crystal, case, functional, remark, initial-state Ga 1s core-level binding energy shift relative to the Ga average in the defect-free film [eV], initial-state Ga 1s core-level binding energy shift relative to the same atom in the defect-free structure [eV]
amorphous InGaZnO4, "Ga atom (bonded to 4 O; 3.99 Å from the defect) (the higher in shift of 2 such) at an O vacancy (charge 0; the missing O was bonded to 1 In, 1 Ga and 2 Zn; nearest metals Ga at 1.8 Å, In at 2.3 Å, Zn at 2.5 Å, Zn at 2.5 Å and Zn at 3.2 Å)", r2SCAN meta-GGA, not checked against measurements; a learned potential made the glass; with the core hole its sign may differ, 0.09, -0.12